wurtzite CdS [P6_3mc], Cl_S center, chemical potentials referenced to the elemental phases by DFT-HSE06 (remark: not checked against measurements) => defect formation energy with EF halfway between the VBM and CBM -0.68 eV, stable charge state q at midgap EF 1 e, formation energy E_f of the defect with charge +1 for a Fermi level at the top of the valence band -1.79 eV
aqueous conversion of [InF5(H2O)]²⁻ (octahedral, singlet) to [InF5]²⁻ (trigonal bipyramidal, singlet), reaction balanced with liquid water by ωB97M-V/SMD//B3LYP-D4 with no outer waters (remark: not checked against measurements) => standard Gibbs energy change at 25 °C 5.2 kJ mol⁻¹